Simulation summary

MACE-MPA-0 (machine-learned potential) run on Cu3Co2 [#166], -1.5% (0001) biaxial strain finished: energy relative to the unstrained structure = 6.461 meV per atom, mean in-plane stress σ_∥ (positive = tensile) = -6.252 GPa
GFN1-xTB (tight binding) run on In7NP6 [#44], [010], [001] shear strain component = +1.2% finished: energy relative to the unstrained structure = 0.375 meV per atom, shear component of the stress tensor = 0.395 GPa
PET-OMat-S (machine-learned potential) run on GaS, sheet, +2.4% biaxial strain in its plane finished: energy relative to the unstrained structure = 9.469 meV per atom, mean normal membrane stress (tension positive) = 2.081 N/m
PBEsol run on ZnMgSiO4 [#74], uniaxially strained by +2.4% along [010], zero transverse strain finished: energy relative to the unstrained structure = 4.847 meV per atom, uniaxial normal stress (compression negative) = 7.054 GPa
PET-OMAD-S (machine-learned potential) run on YScAlN3 [Imm2], +1.2% uniaxial strain along [001] finished: energy relative to the unstrained structure = 1.890 meV per atom, uniaxial normal stress (compression negative) = 4.358 GPa
PET-OMAD-S (machine-learned potential) run on Cd4SSe2Te [#25], under uniaxial strain of -1% in the [010] direction finished: energy relative to the unstrained structure = 0.389 meV per atom, uniaxial normal stress (compression negative) = -0.435 GPa
MACE-MPA-0 (machine-learned potential) run on Sn3SiO8 [#148], under biaxial strain of +2.4% in the (0001) plane, other dimensions fixed finished: energy relative to the unstrained structure = 20.18 meV per atom, mean in-plane stress σ_∥ (positive = tensile) = 12.13 GPa
PBEsol run on TiZrBa2O6 [#123], under uniaxial strain of -1.5% in the [001] direction finished: energy relative to the unstrained structure = 2.923 meV per atom, uniaxial normal stress (compression negative) = -4.546 GPa
SevenNet-l3i5 (machine-learned potential) run on ZnCd2Pt [#123], uniaxially strained by +2% along [001], zero transverse strain finished: energy relative to the unstrained structure = 3.373 meV per atom, uniaxial normal stress (compression negative) = 2.817 GPa
PET-OMat-S (machine-learned potential) run on VZrC2 [#123], +1.5% (001) biaxial strain finished: energy relative to the unstrained structure = 8.188 meV per atom, mean in-plane stress σ_∥ (positive = tensile) = 7.579 GPa
LDA run on Sn2NiAg5 [#25], under uniaxial strain of -2% in the [100] direction (remark: doubtful) finished: energy relative to the unstrained structure = 2.485 meV per atom
PET-OMat-S (machine-learned potential) run on NaKCl2 [#164], under biaxial strain of +1.5% in the (0001) plane, other dimensions fixed finished: energy relative to the unstrained structure = 1.685 meV per atom, mean in-plane stress σ_∥ (positive = tensile) = 0.629 GPa
MACE-MPA-0+D3(BJ) (machine-learned potential) run on NbAsO5 [#129], under uniaxial strain of -2% in the [110] direction finished: energy relative to the unstrained structure = 2.306 meV per atom, uniaxial normal stress (compression negative) = -2.701 GPa
Stillinger-Weber (force field) run on Hg5S3Se2 [#160], -1% (0001) biaxial strain finished: energy relative to the unstrained structure = 1.692 meV per atom, mean in-plane stress σ_∥ (positive = tensile) = -1.035 GPa
MACE-MPA-0 (machine-learned potential) run on K2NiF4-type RuSr2O4, +0.8% (001) biaxial strain finished: energy relative to the unstrained structure = 0.936 meV per atom, mean in-plane stress σ_∥ (positive = tensile) = 1.289 GPa
r2SCAN run on monoclinic Na2CO3, under biaxial strain of +3% in the (001) plane, other dimensions fixed finished: energy relative to the unstrained structure = 9.166 meV per atom, mean in-plane stress σ_∥ (positive = tensile) = 4.018 GPa
MACE-MPA-0 (machine-learned potential) run on Co3PdTe4 [P2/m], -2.4% biaxial strain in the (100) plane finished: energy relative to the unstrained structure = 13.67 meV per atom, mean in-plane stress σ_∥ (positive = tensile) = -4.849 GPa
PET-MAD-S 1.6 (machine-learned potential) run on MoVTi2N4 [#8], +2.4% (010) biaxial strain finished: energy relative to the unstrained structure = 13.47 meV per atom, mean in-plane stress σ_∥ (positive = tensile) = 9.215 GPa
PET-OMAD-S (machine-learned potential) run on Al3InSc2N6 [#38], -2% (001) biaxial strain finished: energy relative to the unstrained structure = 9.549 meV per atom, mean in-plane stress σ_∥ (positive = tensile) = -7.620 GPa
PBE+D3(BJ) run on HgMgI4 [#115], under biaxial strain of +1.5% in the (001) plane, other dimensions fixed finished: energy relative to the unstrained structure = 1.758 meV per atom, mean in-plane stress σ_∥ (positive = tensile) = 0.463 GPa
SCAN run on SnSiC2 [#186], under uniaxial strain of -1.5% in the [0001] direction (remark: doubtful: it includes the strain energy of another functional's geometry) finished: energy relative to the unstrained structure = 0.370 meV per atom
PET-OMAD-S (machine-learned potential) run on ZnHgSSe [#160], uniaxially strained by -3.6% along [0001], zero transverse strain finished: energy relative to the unstrained structure = 11.14 meV per atom, uniaxial normal stress (compression negative) = -4.255 GPa
MACE-MPA-0 (machine-learned potential) run on WB4 [#71], -1.5% (001) biaxial strain finished: energy relative to the unstrained structure = 4.860 meV per atom, mean in-plane stress σ_∥ (positive = tensile) = -6.096 GPa
PET-MAD-S 1.6 (machine-learned potential) run on SiGe [#156], -1% (10-10) biaxial strain finished: energy relative to the unstrained structure = 1.928 meV per atom, mean in-plane stress σ_∥ (positive = tensile) = -1.541 GPa
rigid-ion Morse (force field) run on ZnSiO3 [R32], +2.4% uniaxial strain along [0001] finished: energy relative to the unstrained structure = 6.818 meV per atom, uniaxial normal stress (compression negative) = 10.14 GPa
MEAM (force field) run on Ni9Fe2Mn [#123], +3% (110) biaxial strain finished: energy relative to the unstrained structure = 20.21 meV per atom, mean in-plane stress σ_∥ (positive = tensile) = 9.216 GPa
GFN1-xTB (tight binding) run on WSSe, sheet, +0.8% biaxial strain in its plane finished: energy relative to the unstrained structure = 1.579 meV per atom, mean normal membrane stress (tension positive) = 1.014 N/m
WC run on B2AsSb [#115], under biaxial strain of +2% in the (001) plane, other dimensions fixed finished: energy relative to the unstrained structure = 10.60 meV per atom, mean in-plane stress σ_∥ (positive = tensile) = 5.008 GPa
PET-MAD-S 1.6 (machine-learned potential) run on AlGaNP [#8], -1% (010) biaxial strain finished: energy relative to the unstrained structure = 2.268 meV per atom, mean in-plane stress σ_∥ (positive = tensile) = -2.448 GPa
MACE-MPA-0 (machine-learned potential) run on coesite (SiO2), -3% (001) biaxial strain finished: energy relative to the unstrained structure = 14.72 meV per atom, mean in-plane stress σ_∥ (positive = tensile) = -6.862 GPa
MACE-MPA-0 (machine-learned potential) run on Mg6O5S [#10], uniaxially strained by -2.25% along [010], zero transverse strain finished: energy relative to the unstrained structure = 4.383 meV per atom, uniaxial normal stress (compression negative) = -5.898 GPa
MACE-MPA-0+D3(BJ) (machine-learned potential) run on Ti2SrBaO6 [#225], -1.5% (001) biaxial strain finished: energy relative to the unstrained structure = 6.454 meV per atom, mean in-plane stress σ_∥ (positive = tensile) = -5.706 GPa